We ran ωB97M-V/SMD//B3LYP-D4 on the second transition state in the aqueous cleavage of the Si-O bond of Si(OSiH3)2(CH3)-OSiH3 (a cluster model of a low-k organosilicate) by H2O2 (keeping its O-O bond) (3 further explicit waters, etchant at 1 mol/L, associative path; at this point: Si-O breaks and 2 H transfers) and found that its Si(central)–O(leaving) Wiberg index is 0.47, its charge of the central Si in Knizia's intrinsic atomic orbital scheme is 1.73 e and its net atomic charge of the leaving O from IAO population analysis is -0.99 e.
When the reaction O-H* + Ru(EtCp)2 → O-Ru(EtCp)* + EtCpH (Ru(EtCp)2 = bis(ethylcyclopentadienyl)ruthenium) at a full inhibitor layer of methanesulfonic acid (bound by MeSO3H + OH* → CH3SO3* + H2O; 0.7 per nm²) on methylated amorphous SiO2 (a model of SiOCH), with 2.8 Si-CH3 and 1.4 OH per nm² (1.45 nm² cell, gas at 10 Pa) is calculated with transition-state theory on ωB97M-V//r²SCAN+rVV10 (remark: not checked against measurements; one patch of a glass that a learned potential made; the slab may have a lower form; with estimated vibrations), the log10(net TOF / s⁻¹) at 150 °C, without competing reactions is -24.7, the log10(net TOF / s⁻¹) at 250 °C, without competing reactions is -20.2 and the log10(net TOF / s⁻¹) at 350 °C, without competing reactions is -17.1.
When orthorhombic Ru2Si (Pnma, no. 62) (Si-rich by 0.2 at.%) is calculated with r²SCAN + transition-state theory with r²SCAN vibrations (remark: this method missed its lab check on diffusion in compounds; a lower path may exist), the E_a of the net-transport (non-tracer) diffusivity of Ru along b at 300 °C is 2.18 eV, the log10 of the mass-transport (non-tracer) diffusion coefficient of Ru along the b axis in cm²/s at 100 °C is -34.2, the log10 of the mass-transport (non-tracer) diffusion coefficient of Ru along the b axis in cm²/s at 300 °C is -24.2, the log10 of the mass-transport (non-tracer) diffusion coefficient of Ru along the b axis in cm²/s at 400 °C is -21.2, the D_0 of Ru for net transport (not tracer), ∥ b is 9e-06 cm²/s and the activation volume of the non-tracer, net-transport diffusivity of Ru in the [010] direction is 0.91 atomic volumes.
When tetragonal P42/nmc Hf0.5Zr0.5O2 with Y and Ta substituting 12.5% and 12.5% of the cations, respectively (zero pressure, one Hf12Zr12Y4Ta4O64 SQS) is calculated with LDA (remark: not checked against measurements), the orientationally averaged ε_∞ is 5.35.
We ran LAK on r²SCAN geometries on a Ga atom (bonded to 4 O at 1.83 to 1.90 Å) (the lower in coupling of 2 such) in a-In–Ga–Zn–O with cation ratio In:Ga:Zn = 1:3:2 (no defects, quench #1) (remark: such values missed their lab check; a learned potential made the glass) and found that its ⁷¹Ga quadrupolar coupling constant C_Q is -22.0 MHz.
We ran r²SCAN-D4//ωB97X-D3(BJ) on the gas-phase dissociative ionization e⁻ + 4-NCC6H4NH2 → C7H5N2⁺ (SMILES N#Cc1ccc([NH])cc1) + H + 2 e⁻ (parent molecule: 4-aminobenzonitrile) and found that its thermodynamic threshold (T = 0 K) is 12.45 eV.
When butanal adsorbed on Si0.5Ge0.5(100)-(2×1), with one H on each dimer atom (coverage 0.82 per nm², intact) is calculated with ωB97M-V//r²SCAN+rVV10 (remark: not checked against measurements; one random arrangement of the alloy; at best metastable, as a reacted form is lower in r2SCAN+rVV10), the E_ads (negative for stable adsorption) is -0.48 eV.
When aluminum-on-lithium-site plus lithium monovacancy pair in cubic lithium aluminide (Fd-3m, no. 227) is calculated with GGA-PBEsol (remark: the same calculation in r2SCAN missed its lab check on diffusion in compounds), the migration barrier E_m is 0.18 eV.